Calculated properties

compound, symmetry, functional, result
hexagonal MnPbSc, "P63/mmc, #194", HSE06 hybrid DFT, magnetic moment 1.51 Bohr magnetons per atom
Ga5AlN6, Pmm2, r2SCAN meta-GGA, lattice parameter along the a axis 3.166 Å; cell length b 9.499 Å; unit-cell parameter c 4.474 Å; density 5.673 g/cc; mean NN distance 1.926 Å